DFT results

ωB97M-V//PBE0-D3(BJ) run on gas-phase reaction ZrF4(C2H4) → ZrF4 + C2H4 (remark: not checked against measurements) finished: BDE at 298 K = 30.9 kJ/mol, reaction Gibbs energy, Δ_rG, at T = 298 K and p = 1 bar = -4 kJ/mol, reaction Gibbs energy, Δ_rG, at T = 500 K and p = 1 bar = -30 kJ/mol, reaction Gibbs energy, Δ_rG, at T = 700 K and p = 1 bar = -54 kJ/mol
r2SCAN run on amorphous InGaZnO4 of low density (5.24 g/cm³), O atom (bonded to 1 Ga and 3 Zn; 2.82 Å from the defect) at an O vacancy holding one H (charge -1; as H on metal; the missing O was bonded to 2 In and 2 Zn; nearest metals Zn at 2.1 Å, In at 2.2 Å, In at 2.3 Å, Zn at 2.3 Å and Ga at 3.4 Å) (remark: not checked against measurements; a learned potential made the glass; it may ionize in a larger cell; metals trap two of the electrons, and in HSE06 such forms are almost never as stable as charge +1; without the cell's charged background, about 0.2 eV higher per unit of positive charge; with the core hole its sign may differ) finished: O 1s binding energy shift in the initial-state approximation, relative to the O mean in the pristine film = 0.04 eV, change in the atom's initial-state O 1s binding energy on introducing the defect = 0.03 eV